Computed values

non-crystalline Al2O3 with 7.2 surface OH groups per square nanometer, Mo(C6H6)2 adsorbed on a full inhibitor layer of (dimethylamino)trimethylsilane (bound by SiMe3(NMe2) + H* → SiC3H9* + C2H7N; 2.7 per nm²), less one molecule per cell,, surface cell area 1.11 nm² | r2SCAN+rVV10 (remark: one patch of a glass that a learned potential made; the slab has a lower form) | shortest C–Al distance between the molecule and the surface (C in the molecule, Al in the surface): 2.94 angstrom | z-position of the precursor Mo relative to the top heavy atom of the undisturbed layer: -0.2 angstrom | net Bader charge of the adsorbed molecule: 0.04 e